compound; symmetry; system; theory; remark; specific surface energy [J m⁻²]
Ag2MnF6; P-3; (02-21) surface; r2SCAN+U; perhaps lowered by a distortion; 0.32
A15 Mo3Ge; -; (310) surface; r²SCAN; -; 2.66
EuGe2-type CaSi2; -; (11-22) surface; r²SCAN; -; 0.76
TaOs3; P6_3/mmc, No. 194; (0001) surface; r²SCAN; -; 2.56